[r2SCAN + Kubo-Greenwood on PBEsol geometries] titanium nitride (TiN) [Fm-3m], random distribution of Cu on the Ti sublattice, 12.0 per 100 lattice sites, or 24% of the Ti sites, atoms at rest, averaged over directions: electrical resistivity in the T → 0 limit = 257 μΩ·cm, residual electrical resistivity normalized by defect concentration = 21 μΩ cm per % of sites
[r2SCAN + Kubo-Greenwood on PBEsol geometries] CuAl2 [I4/mcm], randomly placed Zn atoms on Al sites, 24.8 per 100 lattice sites, or 37% of the Al sites, atoms at rest, averaged over directions: electrical resistivity in the T → 0 limit = 10.7 μΩ·cm, residual electrical resistivity normalized by defect concentration = 0.43 μΩ cm per % of sites
[r2SCAN + Kubo-Greenwood on PBEsol geometries] tungsten (W) [Im-3m], random distribution of In on the W sublattice, 12.0 per 100 lattice sites, atoms at rest, averaged over directions (remark: spin-orbit coupling, which is left out, would probably raise it): electrical resistivity in the T → 0 limit = 156 μΩ·cm, residual electrical resistivity normalized by defect concentration = 13 μΩ cm per % of sites
[LDA + Kubo-Greenwood on PBEsol geometries] trinickel aluminide (Ni3Al) [Pm-3m], randomly distributed Al vacancies, 12.0 per 100 lattice sites, or 48% of the Al sites, begun with parallel moments, atoms at rest, averaged over directions, two spin channels in parallel (remark: over 15% unsure, as the sampled cells differ; spin mixing could raise it; any ferromagnetism of this host is weak, and may not be real; the lattice partly rebuilt itself on relaxing; a cell changed shape, which a film might not allow): electrical resistivity in the T → 0 limit = 49.5 μΩ·cm, residual electrical resistivity normalized by defect concentration = 4.1 μΩ cm per % of sites